First-principles data

SG4 gives the (100) tetragonal Zr₂MgAs₂ surface in P4/mbm, No. 127 (14.6 Å thick layer) (remark: doubtful: it includes the strain energy of another functional's geometry) a surface energy of 1.64 J/m2.
DFT-r2SCAN gives a neutral Cu interstitial in K2HF in R-3m (52-atom cell) a largest shift of a host atom of 1.122 Å.
DFT-r2SCAN gives monoclinic AlZnNi₄ in C2/m, No. 12 a volume of 11.2 Å³/atom.
DFT-PBEsol predicts that the (10-11) surface of Pt2CuIn4 in R-3m (7.4 Å film) has a surface energy of 0.85 J/m2.